Q: What does PBEsol give for Pt7Ag (space group Fm-3m, #225) (remark: without LO-TO splitting)?
A: The highest zone-center phonon frequency is 218 cm⁻¹.

Task: estimate the HSE06 result for Ti3NbIn2 (space group P4/mmm, #123) (external pressure of 10 GPa) (remark: without LO-TO splitting).
Answer: highest zone-center phonon frequency 289 cm⁻¹